Relaxed structures from a DFT study of these cases, among others:
- the reaction HF(g) → HF(surface, split or whole) on GaN(10-10), with one F on each top Ga and one H on each top N, after adsorbing 1.0 HF per nm²
- the removal of one surface atom as GaF3(g) on GaN(10-10), with one F on each top Ga and one H on each top N, after adsorbing 1.0 HF per nm²
- the removal of one surface atom as NH3(g) on GaN(10-10), with one F on each top Ga and one H on each top N, after adsorbing 1.0 HF per nm²
- the reaction HF(g) → HF(surface, split or whole) on GaN(10-10), with one F on each top Ga and one H on each top N, after adsorbing 2.0 HF per nm²
- the removal of one surface atom as GaF3(g) on GaN(10-10), with one F on each top Ga and one H on each top N, after adsorbing 2.0 HF per nm²
- the removal of one surface atom as NH3(g) on GaN(10-10), with one F on each top Ga and one H on each top N, after adsorbing 2.0 HF per nm²
- the reaction HF(g) → HF(surface, split or whole) on GaN(10-10), with one F on each top Ga and one H on each top N, after adsorbing 4.1 HF per nm²
- the removal of one surface atom as GaF3(g) on GaN(10-10), with one F on each top Ga and one H on each top N, after adsorbing 4.1 HF per nm²

They can include metastable forms and reference structures, such as a clean host or a free molecule. Learned potentials proposed many of the starting structures, and made any amorphous part.

The starting surface (F12Ga48H12N48), relaxed in r2SCAN+rVV10 with the first 60 atoms held:
120
Lattice="10.8451 0 0 -4.9375 9.0948 0 0 0 32" pbc="T T F"
F 1.775 0.061 2
F 4.566 1.577 2.001
F 7.358 3.093 2.001
F -0.695 4.609 2
F 2.098 6.124 2
F 4.889 7.641 2
H 8.356 1.256 2.646
H 0.303 2.772 2.646
H 3.095 4.287 2.646
H 5.887 5.803 2.646
H -2.166 7.319 2.646
H 0.626 8.835 2.646
Ga 1.409 0.735 3.594
N 8.537 0.923 3.599
Ga 4.201 2.25 3.594
N 0.484 2.439 3.599
Ga 6.993 3.766 3.594
N 3.276 3.954 3.599
Ga -1.06 5.282 3.594
N 6.068 5.47 3.599
Ga 1.732 6.798 3.594
N -1.985 6.986 3.599
Ga 4.524 8.314 3.594
N 0.807 8.502 3.599
Ga 6.811 0.772 4.478
N 3.098 0.953 4.52
Ga -1.242 2.288 4.478
N 5.89 2.469 4.52
Ga 1.55 3.803 4.478
N -2.163 3.984 4.52
Ga 4.343 5.319 4.478
N 0.629 5.5 4.52
Ga -3.711 6.835 4.478
N 3.421 7.016 4.52
Ga -0.918 8.351 4.478
N -4.632 8.532 4.52
Ga 0 0 6.345
N 7.122 0.199 6.311
Ga 2.792 1.516 6.345
N -0.931 1.714 6.311
Ga 5.585 3.031 6.345
N 1.862 3.23 6.311
Ga -2.469 4.547 6.345
N 4.654 4.746 6.312
Ga 0.324 6.063 6.345
N -3.399 6.262 6.311
Ga 3.116 7.579 6.345
N -0.607 7.778 6.311
Ga 5.423 0 7.237
Ga 8.214 1.516 7.238
Ga 0.162 3.032 7.237
Ga 2.954 4.548 7.237
Ga 5.746 6.063 7.238
Ga -2.307 7.579 7.237
N 1.7 0.198 7.264
N 4.492 1.714 7.264
N 7.284 3.23 7.265
N -0.769 4.745 7.264
N 2.024 6.261 7.264
N 4.816 7.777 7.264
Ga 1.396 0.758 9.096
N 8.519 0.956 9.07
Ga 4.188 2.274 9.097
N 0.466 2.472 9.07
Ga 6.98 3.79 9.098
N 3.258 3.987 9.07
Ga -1.073 5.305 9.097
N 6.05 5.503 9.07
Ga 1.72 6.821 9.097
N -2.003 7.019 9.07
Ga 4.512 8.337 9.096
N 0.789 8.535 9.07
Ga 6.819 0.758 9.989
N 3.096 0.956 10.023
Ga -1.234 2.273 9.989
N 5.888 2.472 10.023
Ga 1.558 3.789 9.989
N -2.165 3.988 10.023
Ga 4.35 5.305 9.99
N 0.627 5.504 10.022
Ga -3.703 6.821 9.989
N 3.419 7.019 10.022
Ga -0.911 8.337 9.989
N -4.634 8.535 10.022
N 7.124 0.195 11.814
N -0.929 1.711 11.814
N 1.863 3.227 11.814
N 4.656 4.742 11.814
N -3.397 6.258 11.814
N -0.605 7.774 11.814
Ga -0.007 0.014 11.856
Ga 2.785 1.53 11.856
Ga 5.577 3.046 11.856
Ga -2.476 4.561 11.856
Ga 0.316 6.077 11.856
Ga 3.108 7.593 11.856
N 1.718 0.165 12.734
Ga 8.227 1.492 12.74
N 4.51 1.681 12.734
Ga 0.174 3.008 12.74
N 7.302 3.197 12.735
Ga 2.966 4.524 12.74
N -0.751 4.713 12.734
Ga 5.759 6.04 12.74
N 2.041 6.229 12.734
Ga -2.294 7.556 12.739
N 4.834 7.744 12.735
Ga 0.498 9.071 12.74
H 1.538 0.498 13.688
H 4.329 2.013 13.688
H 7.121 3.531 13.688
H -0.931 5.045 13.688
H 1.861 6.56 13.688
H 4.652 8.078 13.688
F 8.593 0.818 14.333
F 0.537 2.337 14.334
F 3.33 3.854 14.334
F 6.124 5.364 14.333
F -1.931 6.885 14.334
F 0.862 8.4 14.334

The surface at one coverage (F13Ga48H13N48), relaxed in r2SCAN+rVV10 with the first 60 atoms held:
122
Lattice="10.8451 0 0 -4.9375 9.0948 0 0 0 32" pbc="T T F"
F 1.775 0.061 2
F 4.566 1.577 2.001
F 7.358 3.093 2.001
F -0.695 4.609 2
F 2.098 6.124 2
F 4.889 7.641 2
H 8.356 1.256 2.646
H 0.303 2.772 2.646
H 3.095 4.287 2.646
H 5.887 5.803 2.646
H -2.166 7.319 2.646
H 0.626 8.835 2.646
Ga 1.409 0.735 3.594
N 8.537 0.923 3.599
Ga 4.201 2.25 3.594
N 0.484 2.439 3.599
Ga 6.993 3.766 3.594
N 3.276 3.954 3.599
Ga -1.06 5.282 3.594
N 6.068 5.47 3.599
Ga 1.732 6.798 3.594
N -1.985 6.986 3.599
Ga 4.524 8.314 3.594
N 0.807 8.502 3.599
Ga 6.811 0.772 4.478
N 3.098 0.953 4.52
Ga -1.242 2.288 4.478
N 5.89 2.469 4.52
Ga 1.55 3.803 4.478
N -2.163 3.984 4.52
Ga 4.343 5.319 4.478
N 0.629 5.5 4.52
Ga -3.711 6.835 4.478
N 3.421 7.016 4.52
Ga -0.918 8.351 4.478
N -4.632 8.532 4.52
Ga 0 0 6.345
N 7.122 0.199 6.311
Ga 2.792 1.516 6.345
N -0.931 1.714 6.311
Ga 5.585 3.031 6.345
N 1.862 3.23 6.311
Ga -2.469 4.547 6.345
N 4.654 4.746 6.312
Ga 0.324 6.063 6.345
N -3.399 6.262 6.311
Ga 3.116 7.579 6.345
N -0.607 7.778 6.311
Ga 5.423 0 7.237
Ga 8.214 1.516 7.238
Ga 0.162 3.032 7.237
Ga 2.954 4.548 7.237
Ga 5.746 6.063 7.238
Ga -2.307 7.579 7.237
N 1.7 0.198 7.264
N 4.492 1.714 7.264
N 7.284 3.23 7.265
N -0.769 4.745 7.264
N 2.024 6.261 7.264
N 4.816 7.777 7.264
Ga 1.397 0.758 9.097
N 8.518 0.956 9.071
Ga 4.188 2.275 9.096
N 0.466 2.471 9.071
Ga 6.98 3.789 9.096
N 3.256 3.988 9.073
Ga -1.071 5.306 9.096
N 6.047 5.502 9.069
Ga 1.721 6.822 9.097
N -2.003 7.019 9.069
Ga 4.51 8.337 9.097
N 0.791 8.535 9.068
Ga 6.819 0.757 9.99
N 3.096 0.96 10.022
Ga -1.233 2.27 9.99
N 5.887 2.472 10.021
Ga 1.557 3.787 9.994
N -2.163 3.985 10.017
Ga 4.348 5.307 9.992
N 0.63 5.502 10.02
Ga 7.139 6.822 9.984
N 3.419 7.022 10.027
Ga -0.91 8.34 9.985
N 6.21 8.536 10.018
N 7.127 0.196 11.815
N -0.925 1.704 11.819
N 1.855 3.222 11.829
Ga 8.363 4.567 11.845
N 4.648 4.744 11.816
N 7.442 6.258 11.805
N -0.598 7.778 11.805
Ga 0 0.003 11.857
Ga 2.79 1.528 11.859
Ga 5.574 3.05 11.853
Ga 0.32 6.084 11.85
Ga 3.112 7.595 11.866
N 1.734 0.158 12.71
Ga 8.22 1.502 12.732
N 4.514 1.684 12.735
Ga 0.156 3.023 12.724
N 7.3 3.205 12.72
Ga 2.964 4.527 12.745
N -0.757 4.725 12.718
Ga 5.759 6.042 12.743
N 2.04 6.23 12.738
Ga -2.288 7.548 12.723
N 4.834 7.745 12.739
Ga 0.499 9.073 12.74
H 1.542 0.384 13.693
H 4.334 2.017 13.688
H 7.123 3.534 13.676
H -0.937 5.053 13.673
H 1.854 6.564 13.69
H 4.709 8.074 13.703
F 3.294 3.823 14.334
F 6.118 5.334 14.321
F -1.912 6.868 14.31
F 0.867 8.39 14.327
F 8.554 0.916 14.364
F 0.361 2.465 14.414
F 0.23 0.038 15.115
H 0.034 0.962 15.072

The surface at one coverage (F14Ga48H14N48), relaxed in r2SCAN+rVV10 with the first 60 atoms held:
124
Lattice="10.8451 0 0 -4.9375 9.0948 0 0 0 32" pbc="T T F"
F 1.775 0.061 2
F 4.566 1.577 2.001
F 7.358 3.093 2.001
F -0.695 4.609 2
F 2.098 6.124 2
F 4.889 7.641 2
H 8.356 1.256 2.646
H 0.303 2.772 2.646
H 3.095 4.287 2.646
H 5.887 5.803 2.646
H -2.166 7.319 2.646
H 0.626 8.835 2.646
Ga 1.409 0.735 3.594
N 8.537 0.923 3.599
Ga 4.201 2.25 3.594
N 0.484 2.439 3.599
Ga 6.993 3.766 3.594
N 3.276 3.954 3.599
Ga -1.06 5.282 3.594
N 6.068 5.47 3.599
Ga 1.732 6.798 3.594
N -1.985 6.986 3.599
Ga 4.524 8.314 3.594
N 0.807 8.502 3.599
Ga 6.811 0.772 4.478
N 3.098 0.953 4.52
Ga -1.242 2.288 4.478
N 5.89 2.469 4.52
Ga 1.55 3.803 4.478
N -2.163 3.984 4.52
Ga 4.343 5.319 4.478
N 0.629 5.5 4.52
Ga -3.711 6.835 4.478
N 3.421 7.016 4.52
Ga -0.918 8.351 4.478
N -4.632 8.532 4.52
Ga 0 0 6.345
N 7.122 0.199 6.311
Ga 2.792 1.516 6.345
N -0.931 1.714 6.311
Ga 5.585 3.031 6.345
N 1.862 3.23 6.311
Ga -2.469 4.547 6.345
N 4.654 4.746 6.312
Ga 0.324 6.063 6.345
N -3.399 6.262 6.311
Ga 3.116 7.579 6.345
N -0.607 7.778 6.311
Ga 5.423 0 7.237
Ga 8.214 1.516 7.238
Ga 0.162 3.032 7.237
Ga 2.954 4.548 7.237
Ga 5.746 6.063 7.238
Ga -2.307 7.579 7.237
N 1.7 0.198 7.264
N 4.492 1.714 7.264
N 7.284 3.23 7.265
N -0.769 4.745 7.264
N 2.024 6.261 7.264
N 4.816 7.777 7.264
Ga 1.395 0.758 9.095
N 8.519 0.957 9.073
Ga 4.189 2.273 9.096
N 0.465 2.472 9.072
Ga 6.983 3.791 9.099
N 3.258 3.987 9.071
Ga -1.075 5.304 9.098
N 6.052 5.504 9.069
Ga 1.719 6.82 9.096
N -2.005 7.018 9.069
Ga 4.513 8.338 9.095
N 0.789 8.534 9.071
Ga 6.818 0.759 9.989
N 3.094 0.955 10.017
Ga -1.237 2.279 9.994
N 5.891 2.472 10.017
Ga 1.557 3.79 9.989
N -2.167 3.992 10.032
Ga 4.353 5.306 9.986
N 0.625 5.502 10.016
Ga -3.703 6.821 9.992
N 3.421 7.021 10.017
Ga -0.913 8.335 9.986
N -4.634 8.536 10.02
N 7.12 0.195 11.821
Ga 2.777 1.53 11.849
N -0.933 1.719 11.819
N 1.866 3.23 11.821
N 4.666 4.74 11.811
N -3.397 6.258 11.819
Ga 3.112 7.599 11.849
N -0.609 7.764 11.811
Ga -0.013 0.023 11.85
Ga 5.586 3.04 11.853
Ga -2.476 4.561 11.876
Ga 0.316 6.067 11.852
N 1.71 0.172 12.721
Ga 8.223 1.496 12.75
N 4.501 1.677 12.696
Ga 0.173 3.014 12.75
N 7.3 3.198 12.742
Ga 2.97 4.539 12.708
N -0.75 4.715 12.742
Ga 5.755 6.053 12.734
N 2.049 6.234 12.696
Ga -2.303 7.566 12.734
N 4.832 7.754 12.721
Ga 0.483 9.077 12.708
H 1.534 0.5 13.677
H 4.417 1.952 13.681
H 7.087 3.483 13.706
H -0.873 5.049 13.706
H 1.865 6.454 13.681
H 4.652 8.081 13.677
F 8.587 0.781 14.325
F 0.577 2.321 14.325
F 3.333 4.061 14.393
F 6.061 5.442 14.361
F -1.959 6.977 14.362
F 0.689 8.511 14.393
F 5.429 2.849 15.11
H 4.763 3.519 15.066
F 0.564 6.092 15.11
H 0.364 7.016 15.066

The surface at one coverage (F16Ga48H16N48), relaxed in r2SCAN+rVV10 with the first 60 atoms held:
128
Lattice="10.8451 0 0 -4.9375 9.0948 0 0 0 32" pbc="T T F"
F 1.775 0.061 2
F 4.566 1.577 2.001
F 7.358 3.093 2.001
F -0.695 4.609 2
F 2.098 6.124 2
F 4.889 7.641 2
H 8.356 1.256 2.646
H 0.303 2.772 2.646
H 3.095 4.287 2.646
H 5.887 5.803 2.646
H -2.166 7.319 2.646
H 0.626 8.835 2.646
Ga 1.409 0.735 3.594
N 8.537 0.923 3.599
Ga 4.201 2.25 3.594
N 0.484 2.439 3.599
Ga 6.993 3.766 3.594
N 3.276 3.954 3.599
Ga -1.06 5.282 3.594
N 6.068 5.47 3.599
Ga 1.732 6.798 3.594
N -1.985 6.986 3.599
Ga 4.524 8.314 3.594
N 0.807 8.502 3.599
Ga 6.811 0.772 4.478
N 3.098 0.953 4.52
Ga -1.242 2.288 4.478
N 5.89 2.469 4.52
Ga 1.55 3.803 4.478
N -2.163 3.984 4.52
Ga 4.343 5.319 4.478
N 0.629 5.5 4.52
Ga -3.711 6.835 4.478
N 3.421 7.016 4.52
Ga -0.918 8.351 4.478
N -4.632 8.532 4.52
Ga 0 0 6.345
N 7.122 0.199 6.311
Ga 2.792 1.516 6.345
N -0.931 1.714 6.311
Ga 5.585 3.031 6.345
N 1.862 3.23 6.311
Ga -2.469 4.547 6.345
N 4.654 4.746 6.312
Ga 0.324 6.063 6.345
N -3.399 6.262 6.311
Ga 3.116 7.579 6.345
N -0.607 7.778 6.311
Ga 5.423 0 7.237
Ga 8.214 1.516 7.238
Ga 0.162 3.032 7.237
Ga 2.954 4.548 7.237
Ga 5.746 6.063 7.238
Ga -2.307 7.579 7.237
N 1.7 0.198 7.264
N 4.492 1.714 7.264
N 7.284 3.23 7.265
N -0.769 4.745 7.264
N 2.024 6.261 7.264
N 4.816 7.777 7.264
Ga 1.384 0.758 9.094
N 8.526 0.954 9.072
Ga 4.197 2.267 9.102
N 0.457 2.473 9.068
Ga 6.984 3.797 9.093
N 3.259 3.984 9.069
Ga -1.07 5.304 9.095
N 6.041 5.507 9.069
Ga 1.719 6.826 9.102
N -2.004 7.013 9.064
Ga 4.509 8.335 9.099
N 0.799 8.541 9.087
Ga 6.831 0.785 9.994
N 3.083 0.949 9.986
Ga 9.606 2.271 10.012
N 5.905 2.482 9.996
Ga 1.56 3.781 9.967
N -2.156 3.991 10.011
Ga 4.342 5.301 9.983
N 0.64 5.5 10.039
Ga 7.135 6.826 9.985
N 3.409 7.013 10.049
Ga -0.924 8.352 9.96
N 6.2 8.537 10.023
N 7.249 0.241 11.823
N 9.891 1.713 11.841
N 1.8 3.119 11.762
Ga -2.471 4.552 11.84
N 4.747 4.737 11.779
N 7.443 6.238 11.792
N -0.702 7.688 11.765
Ga 10.813 0.02 11.862
Ga 2.863 1.458 11.861
Ga 5.593 2.963 11.87
Ga 0.296 6.049 11.859
Ga 3.136 7.598 11.875
H 6.335 0.206 12.281
H -0.221 8.403 12.315
H 2.343 3.749 12.352
H 3.939 4.609 12.386
N 4.525 1.665 12.635
N 1.697 0.133 12.709
Ga 0.146 2.976 12.737
N 7.328 3.234 12.735
N -0.739 4.688 12.746
N 4.847 7.709 12.74
Ga 5.797 6.03 12.755
Ga -2.352 7.524 12.767
N 1.854 6.554 12.919
Ga 8.2 1.52 12.976
H 2.266 5.77 13.438
H 1.468 7.181 13.64
H 1.593 0.438 13.68
H 7.09 3.599 13.664
H -0.946 5.034 13.69
H 4.703 8.066 13.691
F 2.952 4.231 14.11
F 9.277 0.91 14.284
F -2.094 6.697 14.308
Ga 4.903 1.176 14.376
F 0.865 2.671 14.421
F 6.028 5.321 14.354
F 6.758 1.304 14.47
F 0.041 8.475 14.453
F 2.876 1.12 14.984
Ga 2.691 2.924 15.345
F 4.61 2.646 15.537
F 2.094 3.438 16.872

The surface at one coverage (F18Ga48H18N48), relaxed in r2SCAN+rVV10 with the first 60 atoms held:
132
Lattice="10.8451 0 0 -4.9375 9.0948 0 0 0 32" pbc="T T F"
F 1.775 0.061 2
F 4.566 1.577 2.001
F 7.358 3.093 2.001
F -0.695 4.609 2
F 2.098 6.124 2
F 4.889 7.641 2
H 8.356 1.256 2.646
H 0.303 2.772 2.646
H 3.095 4.287 2.646
H 5.887 5.803 2.646
H -2.166 7.319 2.646
H 0.626 8.835 2.646
Ga 1.409 0.735 3.594
N 8.537 0.923 3.599
Ga 4.201 2.25 3.594
N 0.484 2.439 3.599
Ga 6.993 3.766 3.594
N 3.276 3.954 3.599
Ga -1.06 5.282 3.594
N 6.068 5.47 3.599
Ga 1.732 6.798 3.594
N -1.985 6.986 3.599
Ga 4.524 8.314 3.594
N 0.807 8.502 3.599
Ga 6.811 0.772 4.478
N 3.098 0.953 4.52
Ga -1.242 2.288 4.478
N 5.89 2.469 4.52
Ga 1.55 3.803 4.478
N -2.163 3.984 4.52
Ga 4.343 5.319 4.478
N 0.629 5.5 4.52
Ga -3.711 6.835 4.478
N 3.421 7.016 4.52
Ga -0.918 8.351 4.478
N -4.632 8.532 4.52
Ga 0 0 6.345
N 7.122 0.199 6.311
Ga 2.792 1.516 6.345
N -0.931 1.714 6.311
Ga 5.585 3.031 6.345
N 1.862 3.23 6.311
Ga -2.469 4.547 6.345
N 4.654 4.746 6.312
Ga 0.324 6.063 6.345
N -3.399 6.262 6.311
Ga 3.116 7.579 6.345
N -0.607 7.778 6.311
Ga 5.423 0 7.237
Ga 8.214 1.516 7.238
Ga 0.162 3.032 7.237
Ga 2.954 4.548 7.237
Ga 5.746 6.063 7.238
Ga -2.307 7.579 7.237
N 1.7 0.198 7.264
N 4.492 1.714 7.264
N 7.284 3.23 7.265
N -0.769 4.745 7.264
N 2.024 6.261 7.264
N 4.816 7.777 7.264
Ga 1.388 0.758 9.099
N 8.508 0.949 9.075
Ga 4.195 2.266 9.099
N 0.455 2.469 9.069
Ga 6.973 3.783 9.085
N 3.258 3.981 9.068
Ga -1.078 5.317 9.089
N 6.058 5.508 9.068
Ga 1.726 6.836 9.085
N -1.995 7.037 9.09
Ga 4.509 8.343 9.096
N 0.791 8.541 9.08
N 3.084 0.946 10.021
Ga 9.59 2.275 9.984
N 5.9 2.459 10.003
Ga 1.541 3.802 9.952
N -2.166 3.989 9.985
Ga 4.353 5.307 9.98
N 0.626 5.515 10
Ga -3.706 6.841 9.979
N 3.425 7.017 10.008
Ga -0.892 8.355 10.017
N -4.636 8.546 10.046
Ga 6.826 0.737 10.061
N 1.938 3.229 11.747
Ga 2.814 1.509 11.844
N 9.765 1.647 11.782
Ga 5.605 3.031 11.831
Ga 8.344 4.485 11.809
N 4.681 4.724 11.784
Ga 0.379 6.117 11.817
N 7.38 6.176 11.776
Ga 3.105 7.585 11.845
Ga 10.762 0.01 11.876
N 7.096 0.144 11.882
N -0.474 7.855 11.856
H 1.118 3.151 12.343
H -0.567 2.273 12.4
H -2.918 6.784 12.382
H -1.326 7.684 12.387
N 4.492 1.744 12.68
N 7.303 3.188 12.724
Ga 3.03 4.493 12.722
N -0.868 4.951 12.716
N 2.097 6.153 12.67
N 4.831 7.701 12.733
Ga 5.72 6.003 12.762
N 1.533 0.459 12.89
Ga 8.081 1.423 13.003
Ga 5.453 0.081 13.064
H -0.398 4.148 13.139
H -2.953 8.789 13.395
H -1.234 5.471 13.522
H 1.221 1.087 13.642
H 4.3 2.101 13.624
H 1.908 6.437 13.634
H 7.131 3.562 13.666
H 4.669 8.061 13.681
F 0.443 3.046 14.235
F -2.094 6.869 14.227
F 9.247 0.854 14.259
F 6.596 1.006 14.287
F 3.294 3.842 14.338
F 6.085 5.37 14.361
F 0.815 7.624 14.392
F 3.926 0.03 14.535
F 8.725 3.65 15.071
Ga -0.785 7.442 15.364
F -0.153 5.527 15.505
Ga -0.474 3.694 15.682
F -0.99 7.682 17.049
F 0.079 3.082 17.181

The surface at one coverage (F20Ga48H20N48), relaxed in r2SCAN+rVV10 with the first 60 atoms held:
136
Lattice="10.8451 0 0 -4.9375 9.0948 0 0 0 32" pbc="T T F"
F 1.775 0.061 2
F 4.566 1.577 2.001
F 7.358 3.093 2.001
F -0.695 4.609 2
F 2.098 6.124 2
F 4.889 7.641 2
H 8.356 1.256 2.646
H 0.303 2.772 2.646
H 3.095 4.287 2.646
H 5.887 5.803 2.646
H -2.166 7.319 2.646
H 0.626 8.835 2.646
Ga 1.409 0.735 3.594
N 8.537 0.923 3.599
Ga 4.201 2.25 3.594
N 0.484 2.439 3.599
Ga 6.993 3.766 3.594
N 3.276 3.954 3.599
Ga -1.06 5.282 3.594
N 6.068 5.47 3.599
Ga 1.732 6.798 3.594
N -1.985 6.986 3.599
Ga 4.524 8.314 3.594
N 0.807 8.502 3.599
Ga 6.811 0.772 4.478
N 3.098 0.953 4.52
Ga -1.242 2.288 4.478
N 5.89 2.469 4.52
Ga 1.55 3.803 4.478
N -2.163 3.984 4.52
Ga 4.343 5.319 4.478
N 0.629 5.5 4.52
Ga -3.711 6.835 4.478
N 3.421 7.016 4.52
Ga -0.918 8.351 4.478
N -4.632 8.532 4.52
Ga 0 0 6.345
N 7.122 0.199 6.311
Ga 2.792 1.516 6.345
N -0.931 1.714 6.311
Ga 5.585 3.031 6.345
N 1.862 3.23 6.311
Ga -2.469 4.547 6.345
N 4.654 4.746 6.312
Ga 0.324 6.063 6.345
N -3.399 6.262 6.311
Ga 3.116 7.579 6.345
N -0.607 7.778 6.311
Ga 5.423 0 7.237
Ga 8.214 1.516 7.238
Ga 0.162 3.032 7.237
Ga 2.954 4.548 7.237
Ga 5.746 6.063 7.238
Ga -2.307 7.579 7.237
N 1.7 0.198 7.264
N 4.492 1.714 7.264
N 7.284 3.23 7.265
N -0.769 4.745 7.264
N 2.024 6.261 7.264
N 4.816 7.777 7.264
Ga 1.386 0.76 9.092
N 8.531 0.963 9.074
Ga 4.179 2.28 9.093
N 0.464 2.472 9.075
Ga 6.982 3.787 9.087
N 3.242 3.988 9.086
Ga -1.073 5.298 9.093
N 6.042 5.498 9.068
Ga 1.722 6.827 9.096
N -1.998 7.02 9.068
Ga 4.512 8.344 9.095
N 0.8 8.545 9.075
Ga 6.835 0.775 9.989
N 3.088 0.966 10.021
Ga -1.215 2.261 10.046
N 5.881 2.467 10.002
Ga 1.537 3.783 10.014
N 8.681 3.971 9.992
Ga 4.335 5.315 9.976
N 0.638 5.503 10.005
Ga 7.136 6.825 9.978
N 3.417 7.026 10.034
Ga -0.911 8.359 9.96
N 6.209 8.534 10.016
N 7.287 0.281 11.794
Ga 5.618 3.018 11.828
N 1.726 3.162 11.846
Ga 8.347 4.546 11.81
N 4.747 4.752 11.776
Ga 0.311 6.027 11.828
N 7.438 6.242 11.783
N -0.649 7.708 11.751
Ga 0.006 0.009 11.859
Ga 2.725 1.504 11.85
N -0.864 1.708 11.866
Ga 3.159 7.624 11.864
H -0.122 8.34 12.349
H 6.468 0.174 12.391
H 2.32 3.785 12.391
H 3.938 4.638 12.384
N 1.747 0.086 12.698
N 7.291 3.207 12.697
N -0.815 4.756 12.658
Ga -2.306 7.491 12.729
N 4.866 7.725 12.743
N 4.377 1.89 12.791
Ga 5.8 6.045 12.769
N 1.905 6.498 12.833
Ga 8.359 1.617 12.923
Ga 0.072 3.059 13.056
H 4.8 1.066 13.224
H 2.335 5.72 13.341
H 4.129 2.468 13.604
H 7.099 3.544 13.649
H -1 5.116 13.601
H 1.556 7.085 13.598
H 1.612 0.404 13.66
H 4.65 7.963 13.717
F 3.335 4.066 14.125
F 0.634 8.748 14.15
F 8.094 0.406 14.348
F -1.375 2.576 14.257
F 6.205 5.363 14.337
F -1.868 6.913 14.335
F 1.158 2.043 14.364
F 0.861 4.386 14.533
F 6.366 2.199 15.114
F 3.494 6.792 15.186
Ga 2.184 3.347 15.367
Ga 6.467 0.487 15.524
F 3.353 1.849 15.535
H 3.133 7.372 15.854
H 4.164 1.232 16.22
F 2.355 8.47 16.615
F 4.914 0.619 16.658
F 2.03 3.767 17.03
